With r²SCAN, we obtain for the (100) face of tetragonal GaCrNbO6 (P42nm) (terminated by 3 O, with GaCrNb beneath, from the bulk band edges) an electron affinity of 6.7 eV. Calculations on the (001) face of monoclinic Ca3V2O8 (C2/m) (Ca-terminated, with 3 O beneath, from the bulk band edges) with HSE yield an electron affinity of 0.1 eV. With r2SCAN+rVV10, we obtain for the (241) face of orthorhombic Ca3MgTe4 (Cmmm) (terminated by Ca2Te2 (out of Ca3MgTe4), with Ca3MgTe4 beneath, from the bulk band edges) an electron affinity of 2.5 eV. With HSE, we obtain for the (110) surface of Cu(BF4)2 (C2/m) (ending in F over F and B, from the bulk band edges) an electron affinity of 6.2 eV. Calculations on the (001) face of monoclinic CaN2F2 (C2/m) (N-terminated, with N beneath, from the bulk band edges) with r2SCAN+rVV10 yield an electron affinity of 2.5 eV. With HSE, we obtain for the (110) face of orthorhombic ZnGa2O4 (Imma) (terminated by a half-occupied layer of Ga, with ZnGaO4 beneath, from the bulk band edges) an electron affinity of 3.9 eV. Calculations on the (001) face of tetragonal SrWO4 (terminated by 2 O, with SrW beneath, from the bulk band edges) with HSE yield an electron affinity of 2.3 eV. Calculations on the (10-2) face of monoclinic Hg2SnS2Br2 (P21/c) (S-terminated, with Hg, S and Sn beneath, from the bulk band edges) with HSE yield an electron affinity of 3.1 eV. With r²SCAN, we obtain for the (103) face of tetragonal Ag2BeSnS4 (I-42m) (S-terminated, with Sn beneath, from the bulk band edges) an electron affinity of 4.9 eV. Calculations on the (001) surface of CaF2 (Pnma) (ending in F over Ca, from the bulk band edges) with r²SCAN yield an electron affinity of -0.7 eV. Calculations on the (101) face of stannite CuZn2GaSe4 (terminated by a half-occupied layer of Cu, with Se beneath, from the bulk band edges) with r²SCAN yield an electron affinity of 4.2 eV. With r²SCAN, we obtain for the (11-20) face of rhombohedral CdGaAsS (R3m) (CdGaAsS-terminated, with CdGaAsS beneath, from the bulk band edges) an electron affinity of 4.5 eV. Calculations on the (001) face of monoclinic Ag4P2S7 (C2/c) (Ag-terminated, with S beneath, from the bulk band edges) with HSE yield an electron affinity of 3.5 eV. With HSE, we obtain for the (010) face of triclinic LiMgInMo3O12 (P-1) (O-terminated, with 2 O and Mo beneath, from the bulk band edges) an electron affinity of 4.9 eV. With r²SCAN, we obtain for the (110) face of monoclinic SrZn2F6 (C2/m) (F-terminated, with F and Zn beneath, from the bulk band edges) an electron affinity of 2.7 eV. Calculations on the (10-11) face of rhombohedral HgCd2O3 (R-3m) (terminated by a half-occupied layer of O, with Cd beneath, from the bulk band edges) with r²SCAN yield an electron affinity of 5.2 eV. Calculations on the (001) surface of BaDy2PdO5 (P4/mbm) (ending in half a plane of O over BaPd, from the bulk band edges) with r²SCAN (remark: 4f levels left out) yield an electron affinity of 3.1 eV. With r2SCAN+U, we obtain for the (110) face of melilite-type Sr2MnSi2O7 (terminated by a half-occupied layer of Mn, with 2 O beneath, from the bulk band edges) an electron affinity of 1.3 eV. With HSE, we obtain for the (001) face of Aurivillius-phase BaBi2Ta2O9 (I4/mmm) (terminated by 2 O, with Ta beneath, from the bulk band edges) an electron affinity of 3.8 eV. With r²SCAN, we obtain for the (111) face of monoclinic BiInO3 (C2/c) (terminated by a half-occupied layer of O, with Bi beneath, from the bulk band edges) an electron affinity of 2.5 eV. Calculations on the (11-20) face of trigonal Zn2TeSe (P3m1) (Zn2TeSe-terminated, with Zn2TeSe beneath, from the bulk band edges) with r2SCAN+rVV10 yield an electron affinity of 4.2 eV. Calculations on the (100) face of cubic RbNiF3 (Pm-3m) (NiF2-terminated, with RbF beneath, from the bulk band edges) with HSE yield an electron affinity of 2.2 eV. With HSE, we obtain for the (11-2) face of monoclinic Sb2Se3 (P21/c) (Se-terminated, with Se (out of SbSe), a half-occupied layer of Se, Sb (out of SbSe) and Sb beneath, from the bulk band edges) an electron affinity of 4.5 eV. As measured, Sb2Se3 (Pnma) has an electron affinity of 4.15 eV. With HSE, we obtain for the (100) face of orthorhombic In2TiO5 (Pnma) (O-terminated, with In, O, O and InTi beneath, from the bulk band edges) an electron affinity of 4.3 eV. With HSE, we obtain for the (001) surface of MgCd2ZnTe4 (I-4) (ending in Cd (out of MgCd) over 2 Te, from the bulk band edges) an electron affinity of 3.5 eV. With HSE, we obtain for the (010) face of orthorhombic CdBeTe2 (Pmc21) (Cd-terminated, with Te beneath, from the bulk band edges) an electron affinity of 3.0 eV. Calculations on the (10-10) face of hexacelsian (BaAl2Si2O8) (P-3) (terminated by a half-occupied layer of BaO2, with AlSiO beneath, from the bulk band edges) with r²SCAN yield an electron affinity of 2.4 eV. Calculations on the (001) face of tetragonal Cd2GeSiP4 (I-4) (terminated by a half-occupied layer of P, with CdGe beneath, from the bulk band edges) with r²SCAN yield an electron affinity of 4.0 eV. Calculations on the (311) face of vacancy-ordered double perovskite K2SnBr6 (Fm-3m) (terminated by Br (out of KBr3), with KBr2 (out of KBr3) and Sn beneath, from the bulk band edges) with r2SCAN+rVV10 yield an electron affinity of 5.4 eV. With r2SCAN+rVV10, we obtain for the (01-15) face of rhombohedral Ga2S3 (R-3m) (S-terminated, with Ga2S beneath, from the bulk band edges) an electron affinity of 5.4 eV. Calculations on the (100) surface of Cs3AlP2 (P21/c) (ending in Cs over Cs and Cs, from the bulk band edges) with r2SCAN+rVV10 yield an electron affinity of 0.5 eV. With HSE, we obtain for the (0001) face of hexagonal Ba3Nb6Si4O26 (P-62m) (terminated by 6 O, with 3 Nb beneath, from the bulk band edges) an electron affinity of 5.2 eV.